MgSc3O (Pm-3m, cubic) by SevenNet-l3i5 (machine-learned potential) → K0 101 GPa
VRhSn (F-43m, cubic) by r2SCAN meta-GGA → K0 162 GPa
NbBSe (R-3m) by r2SCAN+D3(BJ)-ATM → formation enthalpy -0.93 eV atom⁻¹
CaCuF6 (R-3), +1.6% biaxial strain in the (0001) plane, other dimensions held by r2SCAN+D3(BJ)-ATM → electron spin polarization in an energy window around EF 100 %, maximum atom-resolved spin moment 0.656 μ_B, strain energy per atom 1.387 meV per atom, mean in-plane stress σ∥ (positive = tensile) 0.850 GPa
HfTi2Pt4Bi4 (I-42m, tetragonal) by PET-MAD-S 1.6 (machine-learned potential) → VRH shear modulus G 29.59 GPa, Hill-averaged Young's modulus 80.72 GPa, stiffness matrix element C11 130.4 GPa, stiffness matrix element C12 88.06 GPa, stiffness matrix element C13 86.17 GPa, stiffness matrix element C33 113.0 GPa
L12 HfIr3, shear strain of +1.5% between the [001] and [110] directions by r2SCAN meta-GGA (remark: without LO-TO splitting) → top zone-centre optical mode 177 1/cm
GaAl2Sb3 (C222, orthorhombic) by GGA-PBEsol → K0 53 GPa
NaNiO2 (P2_1/c, monoclinic) by r2SCAN meta-GGA → minimum distance from Ni to its nearest neighbors 1.902 Å, maximum first-shell bond length around nickel 2.119 Å